Simulation summary

formula, space group, case, method, remark, result
rhombohedral Ni3Ge2, R-3m, "(0001) surface plane, 12.2 Å thick", hybrid DFT (HSE06), -, average DOS within approximately ±0.2 eV of the Fermi level 0.413 states/eV per atom
tetragonal ScV2Ga4, I4/mmm, -, hybrid DFT (HSE06), -, average DOS within approximately ±0.2 eV of the Fermi level 0.334 states/eV per atom
TiTa2Ru4Al, -, "(110) thin film, ~9 Å thick", hybrid DFT (HSE06), -, average DOS within approximately ±0.2 eV of the Fermi level 0.320 states/eV per atom
monoclinic Ta2NiGe, P21/m, "(001) surface plane, 13.1 Å thick", DFT (PBEsol), -, average DOS within approximately ±0.2 eV of the Fermi level 0.752 states/eV per atom
WReS3Se, Cm, -, rVV10, -, average DOS within approximately ±0.2 eV of the Fermi level 0.484 states/eV per atom
orthorhombic YPt2Si, Pnma, "(100) surface plane, 3.6 Å thick", BLYP, doubtful, average DOS within approximately ±0.2 eV of the Fermi level 0.591 states/eV per atom
SmVO4, -, "(101) thin film, ~9 Å thick", DFT (PBEsol), -, average DOS within approximately ±0.2 eV of the Fermi level 1.151 states/eV per atom; spin polarization near EF 100 %; max. atomic spin moment ms 4.929 μ_B
tetragonal Ti3Cu2Ga, P4/mmm, "(110) surface plane, 3.9 Å thick", hybrid DFT (HSE06), -, average DOS within approximately ±0.2 eV of the Fermi level 0.794 states/eV per atom
Pt4Sn, Imma, -, DFT (r2SCAN), -, average DOS within approximately ±0.2 eV of the Fermi level 0.580 states/eV per atom
trigonal AgInTe2, P3m1, -, DFT-LDA, -, average DOS within approximately ±0.2 eV of the Fermi level 0.191 states/eV per atom; mean Fermi velocity ⟨vF⟩ 2.880 10⁵ m/s
monoclinic Zn2SnAs3, Cc, "(010) surface plane, 12.2 Å thick", DFT (r2SCAN), -, average DOS within approximately ±0.2 eV of the Fermi level 0.435 states/eV per atom
orthorhombic SrMgGe3, Cmcm, "(001) surface plane, 8.1 Å thick", DFT (r2SCAN), -, average DOS within approximately ±0.2 eV of the Fermi level 0.413 states/eV per atom
cubic Ti3Ga, Pm-3m, "(111) surface plane, 6.9 Å thick", hybrid DFT (HSE06), -, average DOS within approximately ±0.2 eV of the Fermi level 1.145 states/eV per atom
tetragonal Hf4NbZn5, P4/mmm, "(101) surface plane, 9.8 Å thick", DFT (r2SCAN), -, average DOS within approximately ±0.2 eV of the Fermi level 0.830 states/eV per atom
orthorhombic IrIn3, Pnma, "(010) surface plane, 12.5 Å thick", DFT (r2SCAN), -, average DOS within approximately ±0.2 eV of the Fermi level 0.588 states/eV per atom
TiMnFePt, F-43m, -, AM05, -, average DOS within approximately ±0.2 eV of the Fermi level 0.471 states/eV per atom; mean Fermi velocity ⟨vF⟩ 3.012 10⁵ m/s; spin polarization near EF 41.80 %; max. atomic spin moment ms 3.167 μ_B
RhCo3Pt, R3m, -, DFT (PBEsol), -, average DOS within approximately ±0.2 eV of the Fermi level 1.252 states/eV per atom; spin polarization near EF -31.22 %; shear modulus (VRH average) 120.7 GPa; isotropic Young's modulus in the Voigt–Reuss–Hill (VRH) scheme 311.4 GPa; elastic stiffness constant C11 459.5 GPa; elastic stiffness constant C12 166.3 GPa
tetragonal Ca5Zn4Ga, P4/mmm, "(101) surface plane, 10.6 Å thick", DFT (PBEsol), -, average DOS within approximately ±0.2 eV of the Fermi level 0.575 states/eV per atom
tetragonal CaIrCoSi2, I-4m2, -, PBEsol+SOC, -, average DOS within approximately ±0.2 eV of the Fermi level 0.348 states/eV per atom
Cu2GeTe3, -, "(010) thin film, ~13 Å thick", DFT (PBEsol), -, average DOS within approximately ±0.2 eV of the Fermi level 0.182 states/eV per atom
VPtGa, I4mm, "(110) surface, 7.8 Å film", DFT (PBEsol), -, average DOS within approximately ±0.2 eV of the Fermi level 0.871 states/eV per atom
Zr5Al3, I4/mcm, "(101) surface, 7.2 Å film", hybrid DFT (HSE06), -, average DOS within approximately ±0.2 eV of the Fermi level 0.828 states/eV per atom
tetragonal Zr2MnCu, P4/mmm, -, DFT (PBEsol), -, average DOS within approximately ±0.2 eV of the Fermi level 0.896 states/eV per atom; mean Fermi velocity ⟨vF⟩ 3.500 10⁵ m/s; shear modulus (VRH average) 33.92 GPa; isotropic Young's modulus in the Voigt–Reuss–Hill (VRH) scheme 94.40 GPa; elastic stiffness constant C11 230.9 GPa; elastic stiffness constant C12 101.5 GPa
tetragonal Pd3Al, I4/mcm, "(101) surface plane, 8.9 Å thick", HISS, -, average DOS within approximately ±0.2 eV of the Fermi level 0.215 states/eV per atom